DFT results

Calculations on Sn3SrBaO8 [Cm, No. 8] with r2SCAN yield an effective mass of electrons of 0.37 m0. Calculations on Re substituting for Mo in NbMoGe4 [C2/m] (1 in 6) with PET-OMat-S (machine-learned potential) yield an energy of substitution of 0.47 eV. With HSEsol, we obtain for zinc aluminate spinel [Fd-3m, No. 227] a calculated largest energy gap near the Fermi level of 5.880 eV and a calculated energy of the lowest unoccupied state relative to the highest occupied state of 5.880 eV. With PBEsol, we obtain for a MnSnAgTe3(001) slab [P21/m, No. 11] (9.3 Å thin film) a surface energy of 0.23 J/m2.